Formula  Space group  Functional  E$_{VBM}$ − E$_{VBM}$(opposite spin) [eV]  Width of the fully spin-polarized energy window above the CBM [eV]
PuBaNaCl$_{6}$  P-31c, no. 163  r²SCAN+U  1.87  1.65
W$_{2}$CuGdO$_{8}$  P-1, no. 2  r2SCAN meta-GGA  0.00  0.01
NpCa$_{2}$Na$_{3}$S$_{6}$  C2/m, no. 12  r2SCAN meta-GGA  0.58  0.89
MgMn5O9F  P1  r²SCAN+U  0.00  0.48